Calculated properties

r2SCAN+rVV10 run on adsorbate-free amorphous InGaZnO₄, band of the rock of CH3 bonded to Ga (mixed with the rock of CH3 bonded to Al; 2 modes per cell) at the reacting site before the step AlMe2* → AlMe* + Me* (earlier: AlMe3 monomer dissociates at its bond to Me), 1.2 nm² cell (remark: such values missed their lab check in r2SCAN+rVV10; one small patch, and a learned potential made the glass) finished: harmonic frequency ω of the band's lowest-frequency mode = 744 cm-1, highest harmonic frequency in the band = 757 cm-1